Computed values

ordered Hf0.75Zr0.25C (I4/mmm, no. 139) / r²SCAN+SOC / density of electronic states g(E) within roughly 0.2 eV on either side of the Fermi level 0.121 states/eV per atom
RuTi3CN (Imm2, no. 44) / SOGGA / density of electronic states g(E) within roughly 0.2 eV on either side of the Fermi level 0.727 states/eV per atom